AgCd2GaSe4 (I-42m)
functional: DFT (PBEsol)
formation energy from the elements: -0.48 eV/atom

Ag5Pb (R32)
functional: DFT (PBEsol)
formation energy from the elements: 0.05 eV/atom

GeSc2Si2 (P4/mbm, no. 127)
functional: r2SCAN meta-GGA
formation energy from the elements: -0.60 eV/atom

AsCa2Cl (P4/mmm, no. 123)
functional: PET-MAD-S 1.6 (machine-learned potential)
formation energy from the elements: -1.90 eV/atom

ordered Hg0.5Zn0.5S0.75Te0.25 (P3m1, no. 156)
functional: PET-OMAD-S (machine-learned potential)
formation energy from the elements: -0.37 eV/atom

BC3Hf2Zr4 (C2, no. 5)
functional: r2SCAN meta-GGA
formation energy from the elements: -0.77 eV/atom

ordered Ba2PI0.5Br0.5 (P2/m, no. 10)
functional: DFT (PBEsol)
formation energy from the elements: -1.58 eV/atom

barium strontium platinum chloride (BaSrPtCl) (P21/m, no. 11)
functional: optB86b-vdW
remark: doubtful: it includes the strain energy of another functional's geometry
formation energy from the elements: -1.49 eV/atom

tantalum vanadium germanide (TaVGe) (P4/nmm, no. 129)
functional: optB88-vdW
remark: doubtful: it includes the strain energy of another functional's geometry
formation energy from the elements: -0.30 eV/atom

tin bismuth telluride (Sn2Bi2Te5) (P-3m1, no. 164)
functional: rSCAN
remark: doubtful: it includes the strain energy of another functional's geometry
formation energy from the elements: -0.26 eV/atom

AsCu6N (Fm-3m, no. 225)
functional: r2SCAN meta-GGA
formation energy from the elements: 0.37 eV/atom

francium silver indium chloride (Fr2AgInCl6) (Fm-3m, no. 225)
functional: DFT (PBEsol)
formation energy from the elements: -1.42 eV/atom

ordered La2GeBr1.5Cl0.5 (Cm, no. 8)
functional: rVV10
formation energy from the elements: -1.71 eV/atom

Ba2BiLi2Sb (P-6m2, no. 187)
functional: optB88-vdW
formation energy from the elements: -1.04 eV/atom

Pt-Cu-In compound Pt2CuIn (Cmmm, no. 65)
functional: optB86b-vdW
formation energy from the elements: -0.29 eV/atom

Y-Sc-Al compound YScAl4 (F-43m, no. 216)
functional: WC
formation energy from the elements: -0.52 eV/atom